Calculated properties

crystal & symmetry & case & functional & remark & result \\
\hline
Mn$_2$PBr & Cm, #8 & -2% uniaxial strain along [100] & DFT-PBE & - & average DOS within approximately ±0.4 eV of the Fermi level 0.413 states/eV per atom; maximum spin magnetic moment on a single atom 3.632 μ_B; strain energy 1.493 meV/atom; uniaxial tensile stress (negative in compression) -1.090 GPa \\
ReMoS$_3$Se & P3m1, #156 & - & vdW-DF-C09 & - & average DOS within approximately ±0.4 eV of the Fermi level 0.442 states/eV per atom; spin polarization P close to the Fermi level 3.02 %; maximum spin magnetic moment on a single atom 0.131 μ_B \\
Sn$_2$Si$_4$C$_3$Ge$_3$ & Cm, #8 & +1.2% biaxial strain in the (010) plane & DFT (r2SCAN) & doubtful & average DOS within approximately ±0.4 eV of the Fermi level 0.154 states/eV per atom \\
Ba2Zr2Co3O8 & I4/mmm & - & DFT-PBE & - & average DOS within approximately ±0.4 eV of the Fermi level 0.509 states/eV per atom; spin polarization P close to the Fermi level -43.72 % \\
Mo$_2$WN$_3$ & P6$_3$/mmc, #194 & - & DFT-PBE & - & average DOS within approximately ±0.4 eV of the Fermi level 0.469 states/eV per atom \\
Si3CGe2 & Cm & - & DFT (LDA) & - & average DOS within approximately ±0.4 eV of the Fermi level 0.150 states/eV per atom \\
Ta3Nb4N7 & C2/m & - & DFT-PBE & - & average DOS within approximately ±0.4 eV of the Fermi level 0.408 states/eV per atom \\
NiSb$_3$ & Im-3, #204 & -0.5% biaxial strain in the (110) plane & DFT-PBE & - & average DOS within approximately ±0.4 eV of the Fermi level 0.523 states/eV per atom; strain energy 0.487 meV/atom; half-trace of the in-plane stress tensor (compression negative) -0.620 GPa \\
Pt$_4$S$_3$Se$_3$Te$_2$ & Pm, #6 & +4.5% uniaxial strain along [100] & rSCAN & - & average DOS within approximately ±0.4 eV of the Fermi level 0.205 states/eV per atom \\
W$_3$ZrHf$_4$C$_8$ & Cm, #8 & - & DFT-PBEsol & - & average DOS within approximately ±0.4 eV of the Fermi level 0.260 states/eV per atom \\
Na2V3S6Te & P-62m & - & rev-vdW-DF2 & - & average DOS within approximately ±0.4 eV of the Fermi level 0.428 states/eV per atom \\
InCuAu$_2$ & P3m1, #156 & - & DFT-PBEsol & - & average DOS within approximately ±0.4 eV of the Fermi level 0.311 states/eV per atom \\